DFT results

crystal  space group  functional  result
NiP4O12  C2/c, no. 15  r2SCAN+U shifted to the HSE06 gap  refractive index in the long-wavelength limit 1.87; ε_inf 3.48; index of refraction at 589 nm 2.13; birefringence in the long-wavelength limit 0.211; Δn at 589 nm 0.475; E_onset (direct absorption, α = 1/μm) 2.43 eV
C22H28CuN2O10  P-1, no. 2  HSE06 hybrid DFT  largest absolute integrated magnetization in any Cu atomic sphere 0.76 μ_B
Fe3TiV2(PO4)6  P1  r2SCAN+U  elastic stiffness constant C24 -12.5 GPa; elastic stiffness constant C25 1.2 GPa; elastic stiffness constant C26 -20.4 GPa; elastic stiffness constant C34 -12.0 GPa; elastic stiffness constant C35 -19.6 GPa; elastic stiffness constant C36 -3.3 GPa
La8NiIr5  I-4, no. 82  r2SCAN meta-GGA  E_f -0.68 eV per atom